Mo3Rh2Ni (P-6m2) / DFT-LDA / electronic density of states near the Fermi level (within about 0.2 eV): 0.952 states/eV per atom
Hf2WB2 (P4/mbm) / PET-MAD-S 1.6 (machine-learned potential) (remark: without LO-TO splitting) / highest optical phonon frequency at Γ: 583 1/cm